Simulation summary

uncovered (110) face of tantalum, surface Ta atom (bonded to 10 Ta, and to B of the adsorbate; level with the adsorbate-free surface's top heavy atom; Ta-Ta 2.80 to 3.33 Å, Ta-adsorbate B 2.72 Å) beside reacted BCl3 (split into BCl (on Ta) and 2 × Cl (on Ta)), coverage 0.81 per nm² by RPBE ΔSCF on r2SCAN+rVV10 geometries (remark: its lab check passed, but had no case like this; other products may be lower) -> Ta 4f7/2 binding energy (referenced to the Fermi level, calibrated to one measured line) 21.99 eV, Ta 4f7/2 core-level shift with respect to the substrate line 0.43 eV